Simulation summary

| Compound | Space group | Case | Method | Remark | Result |
|---|---|---|---|---|---|
| BaSrIrZn6 | P3m1 | - | PET-OMat-S (machine-learned potential) | doubtful: it relaxed to a cell whose proportions differ from the given one's by over 8% | second-order elastic constant C44 5.84 GPa; Hill-averaged Poisson ratio 0.389; vL (polycrystal) 2.640 km/s; shear sound speed (polycrystalline) 1.127 km/s; Debye characteristic temperature from elastic data 135.9 K |
| Ta5Cr4Mo | P4/mmm | on the lattice of Ta5W4Mo | PET-OMat-S (machine-learned potential) | - | second-order elastic constant C44 27.09 GPa; Hill-averaged Poisson ratio 0.375; vL (polycrystal) 4.111 km/s; shear sound speed (polycrystalline) 1.839 km/s; Debye characteristic temperature from elastic data 240.1 K |
| Pb4ZnS2Se3 | R-3m | - | DFT (PBEsol) | doubtful: the cell is unstable against strain in DFT | second-order elastic constant C44 30.03 GPa; Hill-averaged Poisson ratio 0.381; vL (polycrystal) 3.208 km/s; shear sound speed (polycrystalline) 1.406 km/s; Debye characteristic temperature from elastic data 161.4 K |
| In2Ga2AsSb3 | P3m1 | - | PET-OMat-S (machine-learned potential) | - | second-order elastic constant C44 16.87 GPa; Hill-averaged Poisson ratio 0.292; calculated Vickers hardness (empirical relation) 2.949 GPa; vL (polycrystal) 3.548 km/s; shear sound speed (polycrystalline) 1.922 km/s; Debye characteristic temperature from elastic data 201.6 K |
| In2BiAs | P-4m2 | on the lattice of In2BiSb | DFT (PBEsol) | - | second-order elastic constant C44 20.44 GPa; Hill-averaged Poisson ratio 0.235; vL (polycrystal) 2.877 km/s; shear sound speed (polycrystalline) 1.694 km/s; Debye characteristic temperature from elastic data 168.8 K |
| Rh5Cu4 | I4/mmm | - | MACE-MPA-0 (machine-learned potential) | - | second-order elastic constant C44 105.7 GPa; Hill-averaged Poisson ratio 0.335; vL (polycrystal) 5.054 km/s; shear sound speed (polycrystalline) 2.517 km/s; Debye characteristic temperature from elastic data 354.6 K |
| HgCd7S6Se2 | P3m1 | - | Stillinger-Weber (force field) | - | second-order elastic constant C44 33.46 GPa; Hill-averaged Poisson ratio 0.248; vL (polycrystal) 4.465 km/s; shear sound speed (polycrystalline) 2.585 km/s; Debye characteristic temperature from elastic data 289.9 K |
| Ti2FeIr2PdZn2 | P-4m2 | - | PET-OMat-S (machine-learned potential) | - | second-order elastic constant C44 103.3 GPa; Hill-averaged Poisson ratio 0.326; vL (polycrystal) 5.051 km/s; shear sound speed (polycrystalline) 2.565 km/s; Debye characteristic temperature from elastic data 354.8 K |
| Cs2PtTeO6 | P-3m1 | - | r2SCAN meta-GGA | - | second-order elastic constant C44 2.47 GPa; Hill-averaged Poisson ratio 0.330 |
| Ni6AgAuZn4 | I4/mmm | - | PET-OMat-S (machine-learned potential) | - | second-order elastic constant C44 98.14 GPa; Hill-averaged Poisson ratio 0.376; vL (polycrystal) 4.487 km/s; shear sound speed (polycrystalline) 2.001 km/s; Debye characteristic temperature from elastic data 287.8 K |
| Mn4N3 | I4/mmm | - | SevenNet-l3i5 (machine-learned potential) | - | second-order elastic constant C44 41.78 GPa; Hill-averaged Poisson ratio 0.336; vL (polycrystal) 5.761 km/s; shear sound speed (polycrystalline) 2.861 km/s; Debye characteristic temperature from elastic data 450.5 K |
| ScAu2Zn | Fm-3m | - | r2SCAN meta-GGA | - | second-order elastic constant C44 34.65 GPa; Hill-averaged Poisson ratio 0.412; vL (polycrystal) 3.567 km/s; shear sound speed (polycrystalline) 1.383 km/s; Debye characteristic temperature from elastic data 179.8 K |
| TaW6Nb | P4/mmm | - | PET-OMat-S (machine-learned potential) | - | second-order elastic constant C44 98.19 GPa; Hill-averaged Poisson ratio 0.322; vL (polycrystal) 4.875 km/s; shear sound speed (polycrystalline) 2.497 km/s; Debye characteristic temperature from elastic data 326.4 K |
| Ba2OPo | P4/nmm | - | PET-MAD-S 1.6 (machine-learned potential) | - | second-order elastic constant C44 21.01 GPa; Hill-averaged Poisson ratio 0.248; vL (polycrystal) 3.362 km/s; shear sound speed (polycrystalline) 1.945 km/s; Debye characteristic temperature from elastic data 201.0 K |
| K5AuP2 | R-3m | - | MACE-MPA-0 (machine-learned potential) | - | second-order elastic constant C44 4.61 GPa; Hill-averaged Poisson ratio 0.326; vL (polycrystal) 3.227 km/s; shear sound speed (polycrystalline) 1.640 km/s; Debye characteristic temperature from elastic data 175.9 K |
| Li4SrAs2 | R-3m | - | PET-MAD-S 1.6 (machine-learned potential) | - | second-order elastic constant C44 25.75 GPa; Hill-averaged Poisson ratio 0.165; vL (polycrystal) 5.048 km/s; shear sound speed (polycrystalline) 3.198 km/s; Debye characteristic temperature from elastic data 391.2 K |
| Tl2TiFCl4 | P4/mmm | - | SevenNet-l3i5 (machine-learned potential) | - | second-order elastic constant C44 5.92 GPa; Hill-averaged Poisson ratio 0.302; vL (polycrystal) 2.553 km/s; shear sound speed (polycrystalline) 1.360 km/s; Debye characteristic temperature from elastic data 147.6 K |
| Sc4PSe3 | I4/mmm | - | SevenNet-0 (machine-learned potential) | - | second-order elastic constant C44 23.11 GPa; Hill-averaged Poisson ratio 0.312; vL (polycrystal) 5.239 km/s; shear sound speed (polycrystalline) 2.736 km/s; Debye characteristic temperature from elastic data 334.4 K |
| Nb2CrMn | Fm-3m | - | DFT (PBEsol) | - | second-order elastic constant C44 60.15 GPa; Hill-averaged Poisson ratio 0.335; vL (polycrystal) 6.322 km/s; shear sound speed (polycrystalline) 3.152 km/s; Debye characteristic temperature from elastic data 435.7 K |
| CaLaFe4Si4 | P4/mmm | - | SevenNet-0 (machine-learned potential) | - | second-order elastic constant C44 44.94 GPa; Hill-averaged Poisson ratio 0.317; vL (polycrystal) 5.654 km/s; shear sound speed (polycrystalline) 2.928 km/s; Debye characteristic temperature from elastic data 388.5 K |
| NbRu2Zn | Fm-3m | - | DFT (PBEsol) | - | second-order elastic constant C44 115.2 GPa; Hill-averaged Poisson ratio 0.336; vL (polycrystal) 5.864 km/s; shear sound speed (polycrystalline) 2.913 km/s; Debye characteristic temperature from elastic data 401.3 K |
| Cr7Ga | I4/mmm | - | SevenNet-0 (machine-learned potential) | - | second-order elastic constant C44 19.49 GPa; Hill-averaged Poisson ratio 0.418; vL (polycrystal) 4.779 km/s; shear sound speed (polycrystalline) 1.791 km/s; Debye characteristic temperature from elastic data 264.4 K |
| Rh5MgAl4 | P4/mmm | - | PET-OMat-S (machine-learned potential) | - | second-order elastic constant C44 98.63 GPa; Hill-averaged Poisson ratio 0.257; vL (polycrystal) 6.186 km/s; shear sound speed (polycrystalline) 3.537 km/s; Debye characteristic temperature from elastic data 487.6 K |
| Pb4CdS5 | I4/mmm | - | MACE-MPA-0 (machine-learned potential) | - | second-order elastic constant C44 10.63 GPa; Hill-averaged Poisson ratio 0.282; vL (polycrystal) 3.108 km/s; shear sound speed (polycrystalline) 1.712 km/s; Debye characteristic temperature from elastic data 191.1 K |